1. tetragonal Ta (P42/mnm, No. 136): DFT (PBEsol) a 10.12 Å, c 5.280 Å, volumetric mass density 16.67 g/cm3, average nearest-neighbor distance 2.702 Å, shortest Ta–neighbor distance in the first coordination shell 2.632 Å, longest Ta–neighbour distance in the first coordination sphere 3.330 Å; vs observed: a = 10.194, c = 5.313 Å (β), density 16.326 g/cm³ (β)
2. NbWS4 (P-6m2, No. 187): rev-vdW-DF2 a 3.244 Å, c 12.22 Å, volumetric mass density 6.035 g/cm3, average nearest-neighbor distance 2.445 Å